[HSE06] AcBiAl₂O₆ [Pmc2₁, No. 26]: average volume per atom = 11.2 Å3/atom
[HSE06] GdMg₃(BF₄)₈ [P1̄, No. 2]: theoretical bandgap energy = 2.16 eV